Calculated properties

Compound; Symmetry; Case; Method; Remark; Formation energy [eV]
BeCd3Zn2Te6; P1; neutral antisite Cd on the Te sublattice (site 4 of 6), 24-atom cell, from the pure elements; PET-MAD-S 1.6 (machine-learned potential); -; 3.21
Ba2Mg2Sb2O; P6_3/mmc; neutral O vacancy, 42-atom cell, from the pure elements; WC; doubtful: it includes the strain energy of another functional's geometry; 5.54
ordered Sn0.5Ge0.5Se0.5Te0.5; Pm; neutral antisite Se on the Te sublattice, 32-atom cell, from the pure elements; MACE-MPA-0 (machine-learned potential); -; -0.17
Mo3Cr2N5; P-6m2; neutral N vacancy (next to 6 Cr), 40-atom cell, from the pure elements; r²SCAN+rVV10; -; 0.98
La2Zn4SnGe3; P-4m2; neutral Ge vacancy (5-fold site), 30-atom cell, from the pure elements; AM05; doubtful: it includes the strain energy of another functional's geometry; 0.02
MgZn2S3; I-4m2; neutral S interstitial, 30-atom cell, from the pure elements; r²SCAN+rVV10; doubtful: it includes the strain energy of another functional's geometry; 1.27
CrAl8; I4/mmm; neutral H interstitial, 27-atom cell, Cr-rich; HSE06; doubtful: it includes the strain energy of another functional's geometry; 0.95
ScV4Al8; I4/mmm; neutral antisite Sc on the vanadium sublattice, 26-atom cell, from the pure elements; PET-OMat-S (machine-learned potential); -; 0.68